First-principles data

crystal & system & theory & remark & average high-frequency dielectric constant ε_∞ \\
\hline
P42/nmc-phase HfO2 whose cation sites are 6.25% Y and whose O sites are 1.56% vacant, the vacancies compensating the dopant & in-plane cell vectors of the polar phase's (111) plane scaled by 0% biaxial strain, own orientation of lowest energy, one special quasi-random Hf30Y2O63 cell & r2SCAN+rVV10 & not checked against measurements; the tetragonal cell is distorted, and is tetragonal only on average & 4.68 \\